Relaxed structures from a DFT study of the gas-phase silylation Sb(N(CH3)2)3 + Si2H6 → Sb(N(CH3)2)2(SiH3) + SiH3N(CH3)2

They can include metastable forms and fragments. Learned potentials proposed many of the starting structures.

A free molecule (4 C, 15 H, 2 N, 1 Sb and 1 Si atoms, singlet), relaxed in ωB97X-D3(BJ):
23
pbc="F F F"
Sb 1.058 -0.213 -1.045
C -0.172 -1.153 1.569
H -0.072 -1.937 2.343
H -1.255 -0.951 1.441
H 0.297 -0.239 1.959
N 0.469 -1.575 0.338
C -0.116 -2.797 -0.19
H -1.205 -2.707 -0.387
H 0.022 -3.629 0.525
H 0.378 -3.085 -1.131
C -1.517 0.928 -1.964
H -2.339 0.357 -1.484
H -1.181 0.359 -2.845
H -1.947 1.88 -2.327
N -0.404 1.181 -1.068
C -0.791 1.962 0.089
H -1.199 2.94 -0.23
H -1.566 1.467 0.709
H 0.074 2.165 0.737
Si 2.607 1.07 0.522
H 2.109 1.22 1.915
H 2.851 2.425 -0.041
H 3.899 0.335 0.564
